DFT results

Calculations on MgSnGeO5 [C2/c, monoclinic] with DFT (r2SCAN) yield a m_e* (DOS) of 0.32 mₑ, an electron effective density of states (Nc) at 300 K of 4.5e+18 cm⁻³, a splitting between the lowest and second-lowest conduction bands of 3.28 eV, an effective mass of holes of 3.0 mₑ, an effective hole mass for density of states calculations of 3.4 mₑ and an effective density of states for holes at T = 300 K of 1.6e+20 cm⁻³.
Calculations on InGaWO6 [P-31c, trigonal] with DFT (r2SCAN) yield a m_e* (DOS) of 3.1 mₑ, an electron effective density of states (Nc) at 300 K of 1.4e+20 cm⁻³, a splitting between the lowest and second-lowest conduction bands of 0.05 eV, an effective mass of holes of 4.1 mₑ, an effective hole mass for density of states calculations of 15 mₑ and an effective density of states for holes at T = 300 K of 1.5e+21 cm⁻³.
Calculations on CsCu2Cl3 [Cmcm, orthorhombic] with r2SCAN+rVV10 yield a m_e* (DOS) of 0.41 mₑ, an electron effective density of states (Nc) at 300 K of 6.6e+18 cm⁻³, a splitting between the lowest and second-lowest conduction bands of 1.39 eV, an effective mass of holes of 15 mₑ, an effective hole mass for density of states calculations of 8.9 mₑ and an effective density of states for holes at T = 300 K of 6.6e+20 cm⁻³.
Calculations on TlCrS2 [R3m, rhombohedral] with DFT (r2SCAN) yield a m_e* (DOS) of 1.1 mₑ, an electron effective density of states (Nc) at 300 K of 2.7e+19 cm⁻³, an energy difference from the first conduction band to the next with the same spin of 1.37 eV, an energy of the opposite-spin conduction band minimum above the CBM of 0.25 eV, an effective mass of holes of 0.61 mₑ and an effective hole mass for density of states calculations of 0.60 mₑ.
With r2SCAN+rVV10, we obtain for Ag2InGaSe4 [I-4, tetragonal] a m_e* (DOS) of 0.086 mₑ, an electron effective density of states (Nc) at 300 K of 6.3e+17 cm⁻³, a splitting between the lowest and second-lowest conduction bands of 2.06 eV, an effective mass of holes of 0.62 mₑ, an effective hole mass for density of states calculations of 0.78 mₑ and an effective density of states for holes at T = 300 K of 1.7e+19 cm⁻³.
With DFT (r2SCAN), we obtain for Zr2ON2 [Cm] a m_e* (DOS) of 1.8 mₑ, an electron effective density of states (Nc) at 300 K of 6.1e+19 cm⁻³, a splitting between the lowest and second-lowest conduction bands of 0.46 eV, an effective mass of holes of 1.7 mₑ, an effective hole mass for density of states calculations of 2.0 mₑ and an effective density of states for holes at T = 300 K of 6.9e+19 cm⁻³.
With r2SCAN+rVV10, we obtain for C6H4N6O8Pb3 [C2/c, monoclinic] a m_e* (DOS) of 1.5 mₑ, an electron effective density of states (Nc) at 300 K of 4.5e+19 cm⁻³, a splitting between the lowest and second-lowest conduction bands of 0.23 eV, an effective mass of holes of 7.8 mₑ, an effective hole mass for density of states calculations of 10 mₑ and an effective density of states for holes at T = 300 K of 8e+20 cm⁻³.
Calculations on IrAsBr2 [P3m1] with r2SCAN+rVV10 yield a m_e* (DOS) of 0.77 mₑ, an electron effective density of states (Nc) at 300 K of 1.7e+19 cm⁻³, a splitting between the lowest and second-lowest conduction bands of 1.35 eV, an effective mass of holes of 1.6 mₑ, an effective hole mass for density of states calculations of 6.6 mₑ and an effective density of states for holes at T = 300 K of 4.3e+20 cm⁻³.
Calculations on ErCoO3 [Pnma] with r2SCAN+U yield a m_e* (DOS) of 3.3 mₑ, an electron effective density of states (Nc) at 300 K of 1.5e+20 cm⁻³, a splitting between the lowest and second-lowest conduction bands of 0.00 eV, an effective mass of holes of 6.1 mₑ, an effective hole mass for density of states calculations of 18 mₑ and an effective density of states for holes at T = 300 K of 1.9e+21 cm⁻³.
Calculations on Sr5Al2Si2N8 [Pbcn, orthorhombic] with DFT (r2SCAN) yield a m_e* (DOS) of 1.7 mₑ, an electron effective density of states (Nc) at 300 K of 5.7e+19 cm⁻³, a splitting between the lowest and second-lowest conduction bands of 0.00 eV, an effective mass of holes of 2.1 mₑ, an effective hole mass for density of states calculations of 2.6 mₑ and an effective density of states for holes at T = 300 K of 1.1e+20 cm⁻³.
Calculations on NaLiScF5 [C2/c, monoclinic] with DFT (r2SCAN) yield a m_e* (DOS) of 7.7 mₑ, an electron effective density of states (Nc) at 300 K of 5.4e+20 cm⁻³, a splitting between the lowest and second-lowest conduction bands of 0.03 eV, an effective mass of holes of 6.9 mₑ, an effective hole mass for density of states calculations of 6.6 mₑ and an effective density of states for holes at T = 300 K of 4.3e+20 cm⁻³.
With r2SCAN+rVV10, we obtain for Cs2PbHg2Te4 [C2/m] a m_e* (DOS) of 0.81 mₑ, an electron effective density of states (Nc) at 300 K of 1.8e+19 cm⁻³, a splitting between the lowest and second-lowest conduction bands of 0.64 eV, an effective mass of holes of 0.97 mₑ, an effective hole mass for density of states calculations of 2.7 mₑ and an effective density of states for holes at T = 300 K of 1.1e+20 cm⁻³.
Calculations on Tl2UO2F4 [C2/m, monoclinic] with r2SCAN+rVV10 yield a m_e* (DOS) of 24 mₑ, an electron effective density of states (Nc) at 300 K of 3e+21 cm⁻³, a splitting between the lowest and second-lowest conduction bands of 0.29 eV, an effective mass of holes of 1.9 mₑ, an effective hole mass for density of states calculations of 2.1 mₑ and an effective density of states for holes at T = 300 K of 7.4e+19 cm⁻³.
Calculations on Nb3SeI3Cl4 [P3m1, trigonal] with r2SCAN+rVV10 yield a m_e* (DOS) of 7.3 mₑ, an electron effective density of states (Nc) at 300 K of 5e+20 cm⁻³, a splitting between the lowest and second-lowest conduction bands of 0.68 eV, an effective mass of holes of 8.3 mₑ, an effective hole mass for density of states calculations of 17 mₑ and an effective density of states for holes at T = 300 K of 1.8e+21 cm⁻³.
Calculations on Cs2MnCl4 [P2_1/m, monoclinic] with r2SCAN+U+rVV10 yield a m_e* (DOS) of 0.59 mₑ, an electron effective density of states (Nc) at 300 K of 1.1e+19 cm⁻³, an energy difference from the first conduction band to the next with the same spin of 0.09 eV, an effective mass of holes of 2.2 mₑ, an effective hole mass for density of states calculations of 6.5 mₑ and an effective density of states for holes at T = 300 K of 4.2e+20 cm⁻³.
With r2SCAN+rVV10, we obtain for Tl2BiAuCl6 [P1, triclinic] a m_e* (DOS) of 0.76 mₑ, an electron effective density of states (Nc) at 300 K of 1.7e+19 cm⁻³, a splitting between the lowest and second-lowest conduction bands of 1.04 eV, an effective mass of holes of 1.0 mₑ, an effective hole mass for density of states calculations of 1.8 mₑ and an effective density of states for holes at T = 300 K of 6e+19 cm⁻³.
Calculations on Li2YCl5 [Cmcm, orthorhombic] with r2SCAN+rVV10 yield a m_e* (DOS) of 4.5 mₑ, an electron effective density of states (Nc) at 300 K of 2.4e+20 cm⁻³, a splitting between the lowest and second-lowest conduction bands of 0.00 eV, an effective mass of holes of 1.7 mₑ, an effective hole mass for density of states calculations of 2.4 mₑ and an effective density of states for holes at T = 300 K of 9.6e+19 cm⁻³.
With DFT (r2SCAN), we obtain for Mg3BiN [Pm-3m] a m_e* (DOS) of 0.48 mₑ, an electron effective density of states (Nc) at 300 K of 8.4e+18 cm⁻³, a splitting between the lowest and second-lowest conduction bands of 1.21 eV, an effective mass of holes of 0.36 mₑ, an effective hole mass for density of states calculations of 0.96 mₑ and an effective density of states for holes at T = 300 K of 2.4e+19 cm⁻³.
Calculations on NaNb6O15F [Amm2] with DFT (r2SCAN) yield a m_e* (DOS) of 1.5 mₑ, an electron effective density of states (Nc) at 300 K of 4.4e+19 cm⁻³, a splitting between the lowest and second-lowest conduction bands of 0.04 eV, an effective mass of holes of 3.6 mₑ, an effective hole mass for density of states calculations of 4.4 mₑ and an effective density of states for holes at T = 300 K of 2.3e+20 cm⁻³.
With DFT (r2SCAN), we obtain for SrBi2O4 [I4_1, tetragonal] a m_e* (DOS) of 3.2 mₑ, an electron effective density of states (Nc) at 300 K of 1.4e+20 cm⁻³, a splitting between the lowest and second-lowest conduction bands of 0.46 eV, an effective mass of holes of 2.6 mₑ, an effective hole mass for density of states calculations of 7.9 mₑ and an effective density of states for holes at T = 300 K of 5.5e+20 cm⁻³.
Calculations on yellow-phase CsPbI3 with r2SCAN+rVV10 yield a m_e* (DOS) of 1.7 mₑ, an electron effective density of states (Nc) at 300 K of 5.5e+19 cm⁻³, a splitting between the lowest and second-lowest conduction bands of 0.00 eV, an effective mass of holes of 1.5 mₑ, an effective hole mass for density of states calculations of 2.4 mₑ and an effective density of states for holes at T = 300 K of 9.3e+19 cm⁻³.
Calculations on C26H30N8NiS4 [P-1, triclinic] with r2SCAN+rVV10 yield a m_e* (DOS) of 19 mₑ, an electron effective density of states (Nc) at 300 K of 2.1e+21 cm⁻³, a splitting between the lowest and second-lowest conduction bands of 0.18 eV, an effective hole mass for density of states calculations of 15 mₑ, an effective density of states for holes at T = 300 K of 1.4e+21 cm⁻³ and a VB1–VB2 splitting of 0.80 eV.
Calculations on GaPSe2S2 [C2, monoclinic] with r2SCAN+rVV10 yield a m_e* (DOS) of 0.74 mₑ, an electron effective density of states (Nc) at 300 K of 1.6e+19 cm⁻³, a splitting between the lowest and second-lowest conduction bands of 0.85 eV, an effective mass of holes of 0.78 mₑ, an effective hole mass for density of states calculations of 0.73 mₑ and an effective density of states for holes at T = 300 K of 1.6e+19 cm⁻³.
Calculations on TlIn2TiI6 [P1, triclinic] with r2SCAN+U+rVV10 yield a m_e* (DOS) of 2.4 mₑ, an electron effective density of states (Nc) at 300 K of 9.2e+19 cm⁻³, an energy difference from the first conduction band to the next with the same spin of 0.12 eV, an energy of the opposite-spin conduction band minimum above the CBM of 0.77 eV, an effective mass of holes of 3.2 mₑ and an effective hole mass for density of states calculations of 3.8 mₑ.
Calculations on CdTcO4 [C2/c, monoclinic] with DFT (r2SCAN) yield a m_e* (DOS) of 9.5 mₑ, an electron effective density of states (Nc) at 300 K of 7.4e+20 cm⁻³, an energy difference from the first conduction band to the next with the same spin of 0.23 eV, an effective mass of holes of 2.6 mₑ, an effective hole mass for density of states calculations of 3.4 mₑ and an effective density of states for holes at T = 300 K of 1.6e+20 cm⁻³.
With DFT (r2SCAN), we obtain for SrLu2O4 [Pnma, orthorhombic] a m_e* (DOS) of 0.75 mₑ, an electron effective density of states (Nc) at 300 K of 1.6e+19 cm⁻³, a splitting between the lowest and second-lowest conduction bands of 0.43 eV, an effective mass of holes of 2.9 mₑ, an effective hole mass for density of states calculations of 5.1 mₑ and an effective density of states for holes at T = 300 K of 2.9e+20 cm⁻³.
Calculations on Ba4N2BrCl [R-3m, rhombohedral] with r2SCAN+rVV10 yield a m_e* (DOS) of 1.3 mₑ, an electron effective density of states (Nc) at 300 K of 3.9e+19 cm⁻³, a splitting between the lowest and second-lowest conduction bands of 0.33 eV, an effective mass of holes of 2.1 mₑ, an effective hole mass for density of states calculations of 5.1 mₑ and an effective density of states for holes at T = 300 K of 2.9e+20 cm⁻³.
Calculations on CaV2O6·4H2O [P-1] with DFT (r2SCAN) yield a m_e* (DOS) of 14 mₑ, an electron effective density of states (Nc) at 300 K of 1.3e+21 cm⁻³, a splitting between the lowest and second-lowest conduction bands of 0.00 eV, an effective mass of holes of 3.8 mₑ, an effective hole mass for density of states calculations of 6.9 mₑ and an effective density of states for holes at T = 300 K of 4.6e+20 cm⁻³.
Calculations on Cs2NaMoF6 [Fm-3m, cubic] with r2SCAN+U yield a m_e* (DOS) of 13 mₑ, an electron effective density of states (Nc) at 300 K of 1.1e+21 cm⁻³, an energy difference from the first conduction band to the next with the same spin of 0.00 eV, an energy of the opposite-spin conduction band minimum above the CBM of 0.00 eV, an effective mass of holes of 17 mₑ and an effective hole mass for density of states calculations of 23 mₑ.
Calculations on C12H5N5O2S6 [P-1, triclinic] with r2SCAN+rVV10 yield a m_e* (DOS) of 7.7 mₑ, an electron effective density of states (Nc) at 300 K of 5.4e+20 cm⁻³, a splitting between the lowest and second-lowest conduction bands of 0.00 eV, an effective mass of holes of 5.3 mₑ, an effective hole mass for density of states calculations of 7.1 mₑ and an effective density of states for holes at T = 300 K of 4.8e+20 cm⁻³.
Calculations on LiNiPdO4 [Imma, orthorhombic] with r2SCAN+U yield a m_e* (DOS) of 4.8 mₑ, an electron effective density of states (Nc) at 300 K of 2.6e+20 cm⁻³, an energy difference from the first conduction band to the next with the same spin of 0.00 eV, an energy of the opposite-spin conduction band minimum above the CBM of 0.92 eV, an effective mass of holes of 2.3 mₑ and an effective hole mass for density of states calculations of 2.1 mₑ.
Calculations on Pb7SnTe8 [Fm-3m] with r2SCAN+rVV10 yield a m_e* (DOS) of 0.40 mₑ, an electron effective density of states (Nc) at 300 K of 6.5e+18 cm⁻³, a splitting between the lowest and second-lowest conduction bands of 0.00 eV, an effective mass of holes of 0.092 mₑ, an effective hole mass for density of states calculations of 0.081 mₑ and an effective density of states for holes at T = 300 K of 5.7e+17 cm⁻³.